According to r²SCAN+rVV10, a shorted capacitor of polar (Pca21) Hf0.5Zr0.5O2 (001) between Pd(110) electrodes (8 cation planes thick, ordered alloy, fcc Pd strained to fit the film, abrupt single-domain model, polarization counted from cubic fluorite, at the interface that the polarization points toward) (remark: not checked against measurements; an electrode reconstructed) has a number of contacts from film Hf to electrode Pd, normalized by interface area of 11.4 per nm², a shortest Hf(film)–Pd(electrode) distance of 2.60 angstrom and a mean contact distance between the film's hafnium and the electrode's palladium atoms of 3.00 angstrom.